formula, space group, theory, D(E) averaged from about 0.2 eV below to about 0.2 eV above EF [states/eV per atom], average vF [10⁵ m/s]
Rh2TaMg, "P4/mmm, No. 123", TM, 0.782, 3.804